{"formula": "AuAg9InSb", "sg": "Pm", "xc": "PBEsol", "average distance from the Sb site to its 12 nearest neighbors [angstrom]": 2.950}